r2SCAN gives monoclinic BaLa2BeO5 in P21/c a number of electrons in occupied 5p states per Ba atom of 5.8, a centre of gravity of the occupied Ba 5p states with respect to the top of the valence band of -10.68 eV, a number of electrons in occupied 5d states per La atom of 1.2, a centre of gravity of the occupied La 5d states with respect to the top of the valence band of -2.10 eV, a number of electrons in occupied 4f states per La atom of 0.2 and a centre of gravity of the occupied La 4f states with respect to the top of the valence band of -1.24 eV. r2SCAN gives Sr5RhAu2 in C2/c a DOS at the Fermi level (SOC included) of 0.53 per eV per atom. r2SCAN gives monoclinic CsNpBS4 in P21/m a VB effective density of states at 300 K of 2.3e+20 cm^-3, a VB1–VB2 splitting in the spin channel of the VBM of 0.00 eV and an energy distance to the opposite-spin VBM of 0.14 eV. r2SCAN gives tetragonal SrMgGaGe2 in I-4m2 an interband imaginary permittivity ε″ at 0.5 eV of 23, an interband imaginary permittivity ε″ at 0.75 eV of 20, an interband imaginary permittivity ε″ at 1 eV of 10, an interband imaginary permittivity ε″ at 1.25 eV of 16, an interband imaginary permittivity ε″ at 1.5 eV of 15 and an interband imaginary permittivity ε″ at 2 eV of 21.